MoBr4* on Mo3Si(110) (Si-terminated) with 14.8 H per nm² pre-adsorbed, lateral cell area: 1.35 nm² by RPBE//rev-vdW-DF2 (remark: the same calculation in rev-vdW-DF2 missed its lab check on clean surfaces; the layer rearranges into a higher form than its reference, and a lower one may exist; an adsorbed state may be short-lived; it may split as it lands) => ΔΔE_ads vs. clean surface (positive = weaker binding) 0.67 eV
cubic diamond (carbon), S–vacancy pair moving on the C sublattice, path: the lowest for long-range travel, charge 0 by r²SCAN (remark: this method missed its lab check) => migration volume (positive if pressure raises the barrier) 5.2 Å^3, biaxial strain sensitivity of the activation energy for migration, (001) plane, tension positive, signed minimum over orientations -420 meV/%, biaxial strain sensitivity of the activation energy for migration, (001) plane, tension positive, signed maximum over orientations 62 meV/%, minimum strain derivative of the migration barrier over orientations, uniaxial stress along [110] (tensile strain positive) -286 meV/%, maximum strain derivative of the migration barrier over orientations, uniaxial stress along [110] (tensile strain positive) 271 meV/%
hexagonal La2O3 [P-3m1], Si on La's site next to Sr on La's site, charge -2, C1 symmetry, local vibrational mode: the 2nd highest of 2, mainly a stretch of O-Si by HSE06 at r²SCAN's lattice (remark: its lab check passed, but had no case like this; the structure may be metastable in r2SCAN) => harmonic wavenumber ν̃ 688 1/cm
gaseous Ti(GeH3)(NMe2)2, name: bis(dimethylamido)(germyl)titanium by ωB97M-V//ωB97X-D3(BJ) (remark: not checked against measurements) => EA_adiab 0.94 eV
(V_N + H) near the interface of GaN(0001) with overlying HfO2, depth 1.5 Å in the GaN, Ga-polar (0001) face against HfO2, interface 1 by HSE (remark: one site in one model; includes a wider rearrangement of the stack; its depth differs with its charge; not checked against measurements) => binding energy of H relative to a free H atom (positive if bound), charge state 0 before and after binding 2.74 eV, binding energy of H relative to a free H atom (positive if bound), charge state -1 before and after binding 1.96 eV, binding energy of H relative to a free H atom (positive if bound), charge state -2 before and after binding 2.60 eV
amorphous SiO2 with a surface OH density of 4.1 nm⁻², band of the antisymmetric C-H stretch of CH3 bonded to O (2 modes per cell) at the reacting site after the step O-H* + SiMe3(OMe) → O-SiMe2(OMe)* + CH4, A_cell = 1.5 nm² by rev-vdW-DF2 (remark: not checked against measurements; one small patch, and a learned potential made the glass; the product may have lower forms) => per-cell infrared absorption intensity for light polarized normal to the surface 14 km/mol
4H-SiC(0001), with one OH on each top Si atom, ordered monolayer of the aminosilane C10H12F5NSi (O-H* + R-SiMe2(NMe2) → O-SiMe2R* + HNMe2, R = pentafluorophenyl), 2.44 molecules/nm², 1 per cell by optB88-vdW on rev-vdW-DF2 geometries (remark: this kind of calculation missed its lab check; on the hexagonally stacked one of this polytype's two terraces; such changes were mostly too negative; the uncoated slab has two close forms, which differ in work function) => work function shift relative to the uncoated surface, from the vacuum potential step in the absence of band bending 0.80 eV
bare monoclinic ZrO2(-111), surface Zr atom (bonded to 6 O and H, and to C of the adsorbate; 1.5 Å below the adsorbate-free surface's top heavy atom) beside intact adsorbed Zr(NEtMe)4, coverage 0.75 per nm² by HSE06 ΔSCF on r²SCAN+rVV10 geometries (remark: its lab check passed, but had no case like this; its calibration, in a metal, may not carry over; less sure, as electrons probably drifted into a level that the hole pulls down; less sure for a transition metal in a compound) => BE(Zr 3d5/2) relative to E_vac of the surface prior to adsorption (single-line experimental calibration) 186.72 eV